First-principles data

r2SCAN+rVV10 gives one CH4 molecule in non-crystalline TiSi2O6 (site of lowest insertion energy in one supercell, nearest atom of the unperturbed glass 3.24 Å from its center, tightest contact H–O 2.45 Å, thermal motion neglected) (remark: a learned potential made the glass) a 7th highest harmonic frequency of the guest (host atoms fixed) of 1320 cm⁻¹, a 8th highest harmonic frequency of the guest (host atoms fixed) of 1310 cm⁻¹, a 9th highest harmonic frequency of the guest (host atoms fixed) of 1310 cm⁻¹, a 10th highest harmonic frequency of the guest (host atoms fixed) of 180 cm⁻¹, a 11th highest harmonic frequency of the guest (host atoms fixed) of 170 cm⁻¹ and a 12th highest harmonic frequency of the guest (host atoms fixed) of 150 cm⁻¹.